- tetragonal Sr4IrAu (space group No. 123): PBEsol (remark: doubtful) Drude plasma energy (mean over directions) 1.624 eV, Drude plasma energy (in the basal plane) 1.660 eV, Drude plasma energy (along c) 1.548 eV, resistivity times mean free path, ρλ (mean over directions) 84.06 10⁻¹⁶ Ω m², resistivity times mean free path, ρλ (in the basal plane) 82.74 10⁻¹⁶ Ω m², resistivity times mean free path, ρλ (along c) 86.82 10⁻¹⁶ Ω m²
- monoclinic Ta2WCN2 (space group No. 8): PBEsol (remark: doubtful) Drude plasma energy (mean over directions) 1.700 eV
- monoclinic WGeSi (space group No. 12): PBEsol (remark: doubtful) Drude plasma energy (mean over directions) 2.817 eV
- tetragonal CuZn2Ga (space group No. 123): PBEsol Drude plasma energy (mean over directions) 8.913 eV, Drude plasma energy (in the basal plane) 9.716 eV, Drude plasma energy (along c) 7.036 eV, resistivity times mean free path, ρλ (mean over directions) 7.773 10⁻¹⁶ Ω m², resistivity times mean free path, ρλ (in the basal plane) 6.546 10⁻¹⁶ Ω m², resistivity times mean free path, ρλ (along c) 12.43 10⁻¹⁶ Ω m²